Ag4TiGeS6 (P1) | HSE06 | mean distance from Ti to its 4 nearest neighbours 2.286 Å
ZrTiPbO2 (Cmcm) | r2SCAN | mean distance from Ti to its 4 nearest neighbours 2.085 Å